{"compound": "CsKGeTeS2", "space_group": "C2/m", "method": "r2SCAN+rVV10", "electric field gradient Vzz at Te [×10²¹ V/m²]": 66.7, "ηQ(Te)": 0.08}
{"compound": "Lu7Pd2Te2", "space_group": "No. 44", "method": "r²SCAN", "second-order elastic constant C44 [GPa]": 29.8, "second-order elastic constant C55 [GPa]": 36.9, "second-order elastic constant C66 [GPa]": 47.7}
{"compound": "Ba2Pt4CuGa3", "space_group": "P-4m2", "method": "r²SCAN", "reflectance at 450 nm [%]": 46, "reflectance at 550 nm [%]": 53, "reflectance at 633 nm [%]": 56, "reflectance at 650 nm [%]": 56}
{"compound": "Zr2Pd5Pt5", "space_group": "C2/m", "method": "r²SCAN", "V/N [A^3/atom]": 15.8}
{"compound": "LaMg4Ni", "space_group": "No. 51", "method": "r²SCAN", "V/N [A^3/atom]": 22.8}
{"compound": "Sc3Cu4Zn2", "space_group": "No. 12", "method": "r²SCAN", "remark": "metallic, and in good metals electrons carry most of the heat", "B/G": 3.51, "longitudinal speed of sound [km s⁻¹]": 4.65, "sound velocity vT (shear mode) [km s⁻¹]": 2.11, "average acoustic velocity [km s⁻¹]": 2.38, "Debye temperature [K]": 282, "lower limit of lattice thermal conductivity [W m-1 K-1]": 0.78}
{"compound": "FrAuNpTe3", "space_group": "No. 63", "method": "r2SCAN+rVV10", "hull distance [meV per atom]": 0.0, "ρ [g/cc]": 8.03, "ΔEf with SOC [eV per atom]": -0.980}
{"compound": "BaAg4In", "space_group": "No. 216", "method": "r²SCAN", "interband imaginary permittivity ε″ at 0.5 eV": 55, "interband imaginary permittivity ε″ at 0.75 eV": 55, "interband imaginary permittivity ε″ at 1 eV": 21, "interband imaginary permittivity ε″ at 1.25 eV": 22, "interband imaginary permittivity ε″ at 1.5 eV": 26, "interband imaginary permittivity ε″ at 2 eV": 25}